crystal	symmetry	case	method	remark	mean biaxial stress (tension positive) [GPa]
AgCu₃O₂	No. 64	-1% biaxial strain in the (001) plane	DFT (LDA)	doubtful	-0.456
ordered Si₀.₅Ge₀.₅	No. 156	-3% biaxial strain in the (11-20) plane	DFT-PBEsol	-	-5.257
sphalerite zinc monoselenide	-	+2% biaxial strain in the (111) plane, other dimensions held	WC	doubtful	2.836
Ba₃Nb₂O₉Sr	No. 164	+3% biaxial strain in the (0001) plane, other dimensions held	DFT-PBE	-	6.168
Ge₃Si₂Sn	No. 119	-1.5% biaxial strain in the (001) plane	DFT-PBE	-	-1.804
Ba₂OPbSr	No. 123	+2.4% biaxial strain in the (001) plane	DFT-PBEsol	-	1.566
AlCuNi	No. 107	+1% biaxial strain in the (100) plane	DFT-PBEsol	doubtful	0.227
S₂SnZn	No. 160	-1.2% biaxial strain in the (0001) plane	rev-vdW-DF2	doubtful	-1.377
nitrate of potash-IV	-	+3% biaxial strain in the (001) plane, other dimensions held	DFT (LDA)	-	1.518
AuCaLaSi₃	No. 38	-2.25% biaxial strain in the (001) plane, other dimensions held	DFT-r2SCAN	-	-4.466
ordered Hf₀.₅Zr₀.₅N	No. 99	+2% biaxial strain in the (001) plane	DFT-PBEsol	-	11.56
orthorhombic Cu2GeSe3	Imm2	+1% biaxial strain in the (001) plane, other dimensions held	DFT-PBEsol	doubtful	1.404